Calculated properties

[r²SCAN] Rb2Ni3S4 (Fmmm), at 600 K: median free path of the heat carriers = 5.0 nm, median vg of heat-carrying phonons = 2.0 km/s, median lifetime of heat-carrying phonons = 2.8 ps
[r²SCAN] La3MnFeS7 (P63), at 300 K: median free path of the heat carriers = 46 nm, median vg of heat-carrying phonons = 2.3 km/s, median lifetime of heat-carrying phonons = 14 ps
[r²SCAN+rVV10] Ba3SeS2 (Immm), at 300 K: median free path of the heat carriers = 53 nm, median vg of heat-carrying phonons = 1.9 km/s, median lifetime of heat-carrying phonons = 25 ps
[r²SCAN+U+rVV10] FeOCl (Pmmn), at 600 K: median free path of the heat carriers = 22 nm, median vg of heat-carrying phonons = 3.2 km/s, median lifetime of heat-carrying phonons = 5.8 ps
[r²SCAN] Cd2Si2As3P (C2), at 300 K: median free path of the heat carriers = 300 nm, median vg of heat-carrying phonons = 2.6 km/s, median lifetime of heat-carrying phonons = 100 ps
[r²SCAN] NiCrTiS4 (Imma), at 300 K: median free path of the heat carriers = 76 nm, median vg of heat-carrying phonons = 3.1 km/s, median lifetime of heat-carrying phonons = 21 ps
[r²SCAN] AgCuVO4 (Pnma), at 300 K: median free path of the heat carriers = 8.5 nm, median vg of heat-carrying phonons = 2.0 km/s, median lifetime of heat-carrying phonons = 4.3 ps
[r²SCAN] BaSrRhO3 (C2/m), at 600 K: median free path of the heat carriers = 14 nm, median vg of heat-carrying phonons = 2.6 km/s, median lifetime of heat-carrying phonons = 5.1 ps
[r²SCAN] Mg3WO6 (R-3), at 300 K: median free path of the heat carriers = 29 nm, median vg of heat-carrying phonons = 3.4 km/s, median lifetime of heat-carrying phonons = 7.3 ps
[r²SCAN] ZnCo2S4 (Fd-3m), at 300 K: median free path of the heat carriers = 180 nm, median vg of heat-carrying phonons = 3.4 km/s, median lifetime of heat-carrying phonons = 43 ps
[r²SCAN] Li2SrSiO4 (P3121), at 300 K: median free path of the heat carriers = 30 nm, median vg of heat-carrying phonons = 3.9 km/s, median lifetime of heat-carrying phonons = 7.5 ps
[r²SCAN+U] Ca2Fe2O5 (Pnma), at 300 K: median free path of the heat carriers = 25 nm, median vg of heat-carrying phonons = 3.5 km/s, median lifetime of heat-carrying phonons = 7.4 ps